compound, system, functional, remark, adsorption energy difference from the bare surface (positive if weaker) [eV]
HI adsorbed on Mo(110) with a precoverage of 4.5 N(CH₃)₂ nm⁻², 1.12 nm² cell, r2SCAN+rVV10//rev-vdW-DF2, "the same calculation in rev-vdW-DF2 missed its lab check on clean surfaces; the layer rearranges into a higher form than its reference, and a lower one may exist; an adsorbed state may be short-lived", 0.52
N₂H₄ adsorbed on Ir(211) precovered with 1.6 hfac per nm², "1.82 nm² cell, hfac: hexafluoroacetylacetonate", r2SCAN+rVV10//rev-vdW-DF2, the same calculation in rev-vdW-DF2 missed its lab check on clean surfaces; the clean surface's cell may differ in width, -0.69
CH₂ on the DMBD-covered Ru(0001) surface (1.3 DMBD nm⁻²), "1.59 nm² cell, dmbd: 2,3-dimethylbutadiene", rev-vdW-DF2, this method missed its lab check on clean surfaces; the clean surface's cell may differ in width, 0.04